Calculated properties

When orthorhombic CdPI (Cmcm) is calculated with HISS, the calculated E_gap is 0.00 eV. We ran r2SCAN on NaBiTi2O6 (C2/m) and found that its polycrystalline transverse sound velocity is 2.922 km/s and its Debye temperature ΘD from the average sound velocity is 390.2 K. We ran PET-OMat-S (machine-learned potential) on triclinic Rh4Cu6NiRu (P-1) and found that its cell volume per atom is 12.8 Å^3/atom. When monoclinic LiBiO2 (P2_1/m) is calculated with rev-vdW-DF2, the ΔEf is -1.63 eV atom⁻¹. When TiMo3 (Fm-3m) (+3% biaxial strain in the (111) plane, other dimensions held) is calculated with MACE-MPA-0 (machine-learned potential), the ΔE vs. the undeformed cell is 40.33 meV per atom and the average in-plane stress (tensile positive) is 12.84 GPa. We ran PBEsol on Co6Al5Si (Cmmm) and found that its minimum optical phonon frequency ω_min at the Γ point (imaginary modes negative) is 166.7 cm^-1. We ran PBE+U on hexagonal GeMn3NiO7 (P6_3) and found that its net magnetic moment μ is 1.25 μ_B/atom. We ran OFR2 on monoclinic InGa3Al4N2P6 (Cm) and found that its calculated E_gap is 0.00 eV. When rhombohedral TiNb5Ge3 (R3) is calculated with HSE06, the density of states within about 0.2 eV of the Fermi energy is 0.407 states/eV per atom. We ran r2SCAN on Cd4SnO5 (I4) and found that its D_calc is 7.838 g/cm³, its average nearest-neighbour interatomic distance is 2.238 angstrom, its lattice parameter a is 7.395 angstrom, its c is 5.023 angstrom and its average nearest-neighbor distance at the 5-coordinate Sn site is 2.318 angstrom. We ran WC on cubic AgCu7 (Fm-3m) and found that its calculated E_gap is 0.00 eV. We ran r2SCAN on orthorhombic TaCo6Ti5 (Cmmm) and found that its density of states within about 0.4 eV of the Fermi energy is 0.680 states/eV per atom, its near-EF spin polarization is 68.86 % and its largest local magnetic moment (spin contribution) is 1.433 μ_B. We ran LDA on orthorhombic W2RuCo5 (Amm2) (+3% uniaxial strain along [010]) and found that its calculated E_gap is 0.00 eV. When rhombohedral Zr3NO (R-3) is calculated with SevenNet-0 (machine-learned potential), the ΔEf is -1.73 eV atom⁻¹. When monoclinic Na3Mn2BiO6 (C2/m) is calculated with r²SCAN+rVV10, the net magnetic moment μ is 0.00 μ_B/atom. When rhombohedral CsHgN3O6 (R3) is calculated with TASK, the effective mass of electrons is 0.38 m0.